intermetallic MgPd6Pt (No. 123)
functional: DFT-r2SCAN
volume magnetization μ0M: 0.12 T
spin polarization at EF: -35 %

ordered Sr0.5Ca0.5LaSe2 (No. 10)
functional: r²SCAN+rVV10
electronic DOS at the Fermi energy: 0.43 per eV per atom